Computed values

MN15-L run on Fr2K6Te3Se (Fmm2) finished: CBM effective mass = 0.31 mₑ
PBEsol run on In₂BaS₂Se₂ (Cccm) finished: CBM effective mass = 0.25 mₑ
PBEsol run on TiSi3C4 (Amm2) (remark: doubtful) finished: CBM effective mass = 0.54 mₑ
HSE06 run on AlGa₃Sb₂As₂ (Fmm2) (remark: doubtful) finished: CBM effective mass = 0.14 mₑ
mTASK run on TiSiO4 (Pmc21) (remark: doubtful) finished: CBM effective mass = 1.82 mₑ
optB88-vdW run on Zn₂Pb₃SeTe₄ (R3m) finished: CBM effective mass = 0.50 mₑ
HSE06 run on Ba₂Sb₂O₅ (P2₁/c) finished: CBM effective mass = 0.61 mₑ
PBEsol run on Ca2PtO4 (Imma) finished: CBM effective mass = 1.05 mₑ
r2SCAN run on ZnGeAsSb (Cc) finished: CBM effective mass = 0.02 mₑ
r2SCAN run on Zn₃MgSe₂Te₂ (Amm2) finished: CBM effective mass = 0.14 mₑ
r2SCAN run on Mg3Ge2CN6 (C2/m) finished: CBM effective mass = 0.48 mₑ
MS2 run on Zn₃SeTe₂ (Imm2) finished: CBM effective mass = 0.11 mₑ
PBEsol run on Rb₂AsCl₅ (I4mm) (remark: doubtful) finished: CBM effective mass = 1.38 mₑ
PBEsol run on NbRuBi (F-43m) finished: CBM effective mass = 0.29 mₑ
LDA run on OsK₂O₂Br₃Cl (Fmm2) (remark: doubtful) finished: CBM effective mass = 0.76 mₑ
SOGGA run on Al₄Se₃S₃ (P1) (remark: doubtful) finished: CBM effective mass = 0.46 mₑ
r2SCAN+D3(BJ) run on Zn₅S₂Te₃ (R3m) finished: CBM effective mass = 0.17 mₑ
r2SCAN run on ZrAgRb₂OF₅ (I4mm) finished: CBM effective mass = 0.57 mₑ
BLYP run on RbKAuAs (rubidium potassium gold arsenide) (Ama2) finished: CBM effective mass = 0.37 mₑ
TASK run on ZnBaAsH (P3m1) finished: CBM effective mass = 0.20 mₑ
r2SCAN+D3(BJ) run on SnPt3S8 (C2/m) finished: CBM effective mass = 0.44 mₑ
r2SCAN run on SrHfP2O8 (P-3m1) finished: CBM effective mass = 0.72 mₑ
TASK run on Mg₄GeSe₂S₃ (Cm) finished: CBM effective mass = 0.14 mₑ
TASK run on Li₂CdI₄ (lithium cadmium iodide) (P-42m) finished: CBM effective mass = 0.43 mₑ
PBEsol run on Li5HF4 (R-3m) finished: CBM effective mass = 0.73 mₑ
PBEsol run on InNaCs₂Br₅Cl (I4mm) finished: CBM effective mass = 0.32 mₑ
PBEsol+D3 run on SnCs₂Cl₅I (I4mm) finished: CBM effective mass = 0.43 mₑ
LDA run on Zn₂Mg₄S₄TeSe (Cm) finished: CBM effective mass = 0.18 mₑ
mTASK run on In3Al2PAs4 (R3m) finished: CBM effective mass = 0.11 mₑ
r2SCAN run on BaScGaTe₄ (barium scandium gallium telluride) (P-42m) finished: CBM effective mass = 0.79 mₑ
PBEsol run on SnSi₂Ge₂O₉ (C2) (remark: doubtful) finished: CBM effective mass = 2.08 mₑ
r2SCAN run on Li₂TaNb₅O₁₆ (lithium tantalum niobium oxide) (P1) finished: CBM effective mass = 1.53 mₑ